Calculated properties

HSE06 hybrid DFT run on Ba2CaMg3P4 (P42/mcm) finished: theoretical least direct gap = 1.72 eV
DFT (PBEsol) run on RuRh2O6 (P42/mnm, No. 136) finished: volume = 10.3 Å³/atom
HSE06 hybrid DFT run on La3KGeS3 (R3m, No. 160) finished: theoretical band gap = 0.25 eV
HSE06 hybrid DFT run on indium tantalate (InTaO4) (C2/c, No. 15) finished: theoretical least direct gap = 4.67 eV